crystal, functional, remark, result
B3 AlSb (110) with an antifluorite Na2O (110) overlayer, r2SCAN+rVV10 with HSE06 band edges, -, valence-band offset (Na2O minus AlSb) -1.38 eV; conduction-band offset (Na2O minus AlSb) 0.66 eV
cubic CuBr (110) with a tetragonal CuAlSe2 (110) overlayer, r2SCAN+rVV10, this method missed its lab check, valence-band offset (CuAlSe2 minus CuBr) -0.26 eV; conduction-band offset (CuAlSe2 minus CuBr) 0.39 eV
Pnma LaGaO3(001) on P-4m2 Si3Ge(112) [diamond structure (110)], r2SCAN+rVV10 with HSE06 band edges, -, valence-band offset (LaGaO3 minus Si3Ge) -4.41 eV; conduction-band offset (LaGaO3 minus Si3Ge) 0.27 eV
trigonal SnS2 (0001) with a hexagonal CdSe (10-10) overlayer, r2SCAN+rVV10 with HSE06 band edges, -, valence-band offset (CdSe minus SnS2) 1.13 eV; conduction-band offset (CdSe minus SnS2) 0.30 eV
hexagonal MoS2 (0001) with a tetragonal Ga2AsP (112) [zincblende (110)] overlayer, r2SCAN+rVV10 with HSE06 band edges, -, valence-band offset (Ga2AsP minus MoS2) 0.23 eV; conduction-band offset (Ga2AsP minus MoS2) 0.54 eV
F-43m CuBr(110) on I4/mmm Bi2O2Se(103), r2SCAN+rVV10 with HSE06 band edges, -, valence-band offset (CuBr minus Bi2O2Se) 0.56 eV
rhombohedral CaPtF6 (01-12) with a cubic BeS (110) overlayer, r2SCAN+rVV10 with HSE06 band edges, -, valence-band offset (BeS minus CaPtF6) 2.68 eV; conduction-band offset (BeS minus CaPtF6) 2.11 eV
bixbyite Lu2O3 (110) with an orthorhombic CaTiO3 (100) overlayer, r2SCAN+rVV10 with HSE06 band edges, -, valence-band offset (CaTiO3 minus Lu2O3) -1.24 eV; conduction-band offset (CaTiO3 minus Lu2O3) -3.03 eV
hexagonal CdSe (0001)A with a rhombohedral SnSb2Te4 (0001) overlayer, r2SCAN+rVV10 with HSE06 band edges, -, valence-band offset (SnSb2Te4 minus CdSe) 0.47 eV; conduction-band offset (SnSb2Te4 minus CdSe) -0.77 eV
monoclinic HgCdO2 (11-1) with an orthorhombic RuP2 (010) overlayer, r2SCAN+rVV10 with HSE06 band edges, -, valence-band offset (RuP2 minus HgCdO2) 0.18 eV; conduction-band offset (RuP2 minus HgCdO2) -0.62 eV
P-4m2 AlGaAs2(112) [zincblende (110)] on F-43m HfPdSn(110), r2SCAN+rVV10 with HSE06 band edges, -, valence-band offset (AlGaAs2 minus HfPdSn) -0.52 eV; conduction-band offset (AlGaAs2 minus HfPdSn) 0.65 eV
P-4m2 Si3Ge(112) [diamond structure (110)] on Fm-3m CeO2(110), r2SCAN+rVV10 with HSE06 band edges, -, valence-band offset (Si3Ge minus CeO2) 2.41 eV; conduction-band offset (Si3Ge minus CeO2) -0.24 eV
P63mc AlN(11-20) on F-43m SiGe(110), r2SCAN+rVV10 with HSE06 band edges, -, valence-band offset (AlN minus SiGe) -3.12 eV; conduction-band offset (AlN minus SiGe) 1.52 eV
"tetragonal CuAlSe2 (103) with a tetragonal AgAlS2 (103) overlayer, coincidence cell 2", r2SCAN+rVV10 with dielectric-dependent hybrid r2SCAN band edges, not checked against measurements, valence-band offset (AgAlS2 minus CuAlSe2) -1.29 eV; conduction-band offset (AgAlS2 minus CuAlSe2) -0.05 eV
tetragonal AlGaAs2 (100) [zincblende (110)] with a tetragonal ZnGeAs2 (110) overlayer, r2SCAN+rVV10, not checked against measurements, valence-band offset (ZnGeAs2 minus AlGaAs2) 0.37 eV; conduction-band offset (ZnGeAs2 minus AlGaAs2) -0.41 eV
columbite-type CaNb2O6 (010) with a t-ZrO2 (001) overlayer, r2SCAN+rVV10 with HSE06 band edges, -, valence-band offset (ZrO2 minus CaNb2O6) 0.17 eV; conduction-band offset (ZrO2 minus CaNb2O6) 0.58 eV
tetragonal AlGaAs2 (100) [zincblende (110)] with a monoclinic BaTi2O5 (10-1) overlayer, r2SCAN+rVV10 with HSE06 band edges, -, valence-band offset (BaTi2O5 minus AlGaAs2) -2.93 eV; conduction-band offset (BaTi2O5 minus AlGaAs2) -1.11 eV
cubic BP (110) with a hexagonal InGaO3 (10-12) overlayer, r2SCAN+rVV10 with HSE06 band edges, -, valence-band offset (InGaO3 minus BP) -3.24 eV; conduction-band offset (InGaO3 minus BP) -1.89 eV
P63/mmc InSe(0001) on Pmc21 AlGaN2(010) [wurtzite (10-10)], r2SCAN+rVV10 with HSE06 band edges, -, valence-band offset (InSe minus AlGaN2) 0.82 eV; conduction-band offset (InSe minus AlGaN2) -2.45 eV
tetragonal BiOBr (001) with a cubic MgSe2 (100) overlayer, r2SCAN+rVV10 with HSE06 band edges, -, valence-band offset (MgSe2 minus BiOBr) 2.00 eV
"tetragonal CdZnTe2 (100) [zincblende (110)] with a cubic CdTe (110) overlayer, coincidence cell 3", HSE, this method missed its lab check, valence-band offset (CdTe minus CdZnTe2) -0.16 eV; conduction-band offset (CdTe minus CdZnTe2) -0.39 eV
cubic PbSe (100) with an orthorhombic Rb2S5 (001) overlayer, r2SCAN+rVV10 with HSE06 band edges, -, valence-band offset (Rb2S5 minus PbSe) -1.25 eV
C2/m Y2Si2O7(110) on F-43m AlAs(110), r2SCAN+rVV10 with HSE06 band edges, -, valence-band offset (Y2Si2O7 minus AlAs) -3.47 eV; conduction-band offset (Y2Si2O7 minus AlAs) 1.17 eV
SiO2 (001) (P41212) with an InSe (0001) (P-6m2) overlayer, r2SCAN+rVV10 with HSE06 band edges, -, valence-band offset (InSe minus SiO2) 3.16 eV; conduction-band offset (InSe minus SiO2) -3.29 eV